Calculated properties

| crystal | space group | case | theory | result |
|---|---|---|---|---|
| (010) monoclinic MgBe2Se3 surface | Cc | outermost layer MgBeSe, subsurface Se | DFT-r2SCAN | outward displacement of the outermost Mg atoms relative to the slab centre -0.35 Å; outward displacement of the outermost Be atoms relative to the slab centre -0.49 Å; outward displacement of the outermost Se atoms relative to the slab centre 0.07 Å |
| (100) monoclinic La2Y3Si4 surface | P21/c | outermost layer Si, subsurface La | DFT-r2SCAN | outward displacement of the outermost Si atoms relative to the slab centre -0.26 Å |